Calculated properties

amorphous GaZnO_x (Ga/Zn = 1/2), Ga atom (bonded to 4 O at 1.80 to 1.90 Å), defect-free quenched configuration #2 by HSE06 on r²SCAN geometries (remark: such values missed their lab check; a learned potential made the glass; the sign means little, as η is near 1) => quadrupole interaction constant C_Q of the ⁷¹Ga nucleus 14.9 MHz
pristine Ru(0001), band of the antisymmetric N-C stretch of CH3 bonded to N (mixed with the skeletal bend at Hf bonded to three N and three Ru; one mode per cell) at the reacting site after the step Hf(NMe2)4 → Hf(NMe2)3* + NMe2*, supercell cross-section 1.0 nm² by rev-vdW-DF2 (remark: the product may have lower forms) => mean bond length ⟨r⟩ of the stretching bonds 1.451 angstrom
gas-phase reaction Zn(Me-amd)2 + H2O → Zn(OH)(Me-amd) + HMe-amd, Me-amd: N,N'-dimethylacetamidinato by ωB97M-V//PBE0-D3(BJ) (remark: not checked against measurements) => ΔH(298 K) of reaction 35.3 kJ/mol, Gibbs free energy change of the reaction at 298 K and 1 bar 25 kJ/mol, Gibbs free energy change of the reaction at 500 K and 1 bar 16 kJ/mol, Gibbs free energy change of the reaction at 700 K and 1 bar 6 kJ/mol
zinc-blende Si<sub>0.5</sub>Ge<sub>0.5</sub> (space group F-43m), point defect Hg<sub>Si</sub>, atomically ordered alloy, net magnetization 3 μB/cell (q = +1), 2 μB/cell (q = 0) by HISS + one-dimensional multiphonon theory with HSE06 coupling (remark: the spin is unsure; from an extrapolated curve; such values missed their lab check badly, and real capture can be far faster) => direct MPE hole capture cross section at 300 K (initial charge 0) 3.2e-14 cm²
Al2O3 (space group R-3c), corundum-type structure, in compression along [2-1-10], other stresses relaxed by r2SCAN meta-GGA => length of the most stretched Al–O bond at 10% compressive strain 2.094 angstrom, length of the most stretched Al–O bond at 12% compressive strain 2.180 angstrom, length of the most stretched Al–O bond at 13% compressive strain 2.254 angstrom, length of the most stretched Al–O bond at 14% compressive strain 2.470 angstrom
gas-phase reaction GaMe2(OiPr) + HF → GaMe2F + iPrOH by ωB97M-V//PBE0-D3(BJ) (remark: not checked against measurements) => ΔH(298 K) of reaction -37.8 kJ/mol, Gibbs free energy change of the reaction at 298 K and 1 bar -47 kJ/mol, Gibbs free energy change of the reaction at 500 K and 1 bar -55 kJ/mol, Gibbs free energy change of the reaction at 700 K and 1 bar -63 kJ/mol
amorphous HfO<sub>2</sub> film surface with an areal OH density of 6.7/nm², inhibitor layer of butylamine (bound by BuNH2 + OH* → C4H10N* + H2O), 1.19 nm² slab cell, inhibitor loading 0.8 molecules/nm² by r²SCAN+rVV10 (remark: one patch of a glass that a learned potential made) => fraction of surface area covered by the molecules' vdW spheres 0.22, diameter of the largest gap in the layer 8.6 angstrom, mean z<sub>top</sub> of the molecules above the surface 4.0 angstrom
the aqueous cleavage of the Si-O bond of SiF3-OB(OH)2 (a cluster model of borosilicate glass) by HF, 3 further explicit waters, etchant at 1 mol/L, associative path by LC-ωPBE-D3(BJ)/SMD//B3LYP-D4 (remark: this method missed its lab check) => maximum Gibbs energy rise from the reactants or any minimum to a later transition state at 25 °C 34.1 kJ/mol, log10 of the Eyring rate constant per bond (s⁻¹) at 25 °C and 1 M etchant 6.8
monoclinic gallium sesquioxide, point defect F<sub>i</sub>, q = -1, defect density 1×10²⁰ cm⁻³, RTA at 300 K, without phonon-carrier scattering by PBEsol (partly with r²SCAN force constants) + T-matrix and Boltzmann transport (remark: the same calculation in r2SCAN missed its lab check on dopants that give free carriers; the defect's scattering is probably a little low) => 50% accumulation frequency of the lattice thermal conductivity 2.0 THz, mean free path below which phonons carry 50% of the heat 80 nm
a-InGaZnO (In:Ga:Zn = 2:1:3), O atom (bonded to 2 In and 1 Ga; 2.78 Å from the defect) at an O vacancy holding one H (charge +1; as H on metal; the missing O was bonded to 2 In, 1 Ga and 1 Zn; nearest metals In at 2.1 Å, In at 2.3 Å, Ga at 2.3 Å, Zn at 3.0 Å and Zn at 3.4 Å) by LAK on r²SCAN geometries (remark: such values missed their lab check; a learned potential made the glass) => ¹⁷O NMR quadrupolar coupling parameter C_Q 4.51 MHz
amorphous InGaO_x (In/Ga = 1/2), O atom (of a hydroxyl; neighbours In at 2.16 Å (which has 6 O), In at 2.20 Å (5 O), Ga at 2.26 Å (6 O); H at 0.989 Å; 0.99 Å from the defect) at interstitial H (charge +1; as a hydroxyl; nearest metals Ga at 2.3 Å, In at 2.5 Å, In at 2.5 Å, Ga at 2.7 Å and Ga at 2.9 Å) by r²SCAN ΔSCF (remark: a learned potential made the glass; without the cell's charged background, about 0.2 eV higher per unit of positive charge) => oxygen 1s core-level binding energy minus its mean value in the film without defects 1.20 eV
hydroxylated m-ZrO<sub>2</sub>(-111) surface (4.5 bridging OH/nm²), reaction O-H* + MoOF4 → O-MoOF3* + HF, 1.33 nm² slab cell, gas phase at 10 Pa by transition-state theory on HSE06-D3(BJ)//r²SCAN+rVV10 (remark: r2SCAN+rVV10 missed its lab check on sticking probabilities; a lower path may exist) => lg(k<sub>rev</sub>/s⁻¹), T = 250 °C 3.3, log10 of the reaction probability at 250 °C 0.0
the gas-phase reaction PbCl → Pb + Cl by CCSD(T)//PBE0-D3(BJ) (remark: spin-orbit coupling is treated only roughly) => bond dissociation enthalpy (BDE) at 298 K 298.9 kJ/mol
bilayer PtSe<sub>2</sub> stacked AbC AcB with one layer rotated in plane by 180°, ε<sub>biaxial</sub> = -2%, registry given bottom first, anions in caps by rev-vdW-DF2 with spin-orbit coupling (remark: not checked against measurements) => valence-band maximum (VBM) energy referenced to the upper vacuum level, at a fraction 0.24 of the path from Γ to K -5.155 eV, fraction of the VBM probability density in layer 1 from the bottom 55 %, fraction of the VBM probability density in layer 2 from the bottom 45 %, E<sub>C</sub> − E<sub>vac</sub>,top at 0.75 of the Γ→K path -4.669 eV, layer-projected weight of the conduction band minimum (CBM) on layer 1 from the bottom 36 %, layer-projected weight of the conduction band minimum (CBM) on layer 2 from the bottom 64 %
CO<sub>2</sub>* → CO* + O* on Mo(110) already carrying 5.3 × 10¹⁴ C adatoms/cm², cell cross-section 1.12 nm^2 by harmonic transition-state theory on r²SCAN+rVV10//rev-vdW-DF2 (remark: the same calculation in rev-vdW-DF2 missed its lab check on clean surfaces' barriers; the layer has a lower arrangement that the search missed; the surface itself rearranges; any barrier to entering the layer is left out) => log10 of the unblocked reaction probability per gas-surface encounter at 300 °C (no blocking by the layer) 0.0
planar-constrained hexagonal h-GaN with 8.33% of the cations replaced by B, epitaxially strained to the (0001) plane of the wurtzite phase at +1% biaxial strain, single Ga<sub>44</sub>B<sub>4</sub>N<sub>48</sub> SQS by r2SCAN meta-GGA (remark: not checked against measurements) => energy relative to the wurtzite film 439.0 meV per formula unit